| Crystal | Case | Method | Remark | Electron affinity χ referenced to the bulk CBM on the side with the higher vacuum level [eV] | E_vac − E_CBM(bulk) at the face with the lower vacuum level [eV] |
|---|---|---|---|---|---|
| freestanding Hf0.5Zr0.5O2 membrane with (111) faces and 5 cation layers, derived from the monoclinic P21/c polymorph | Hf planes alternating with Zr planes, HF coverage: 4 per 49 Å² cell on each face | one-shot HSE06 on r2SCAN+rVV10 orbitals and geometries | not checked against measurements; sensitive to the arrangement of H; the k-mesh can miss a band edge | 3.17 | 3.12 |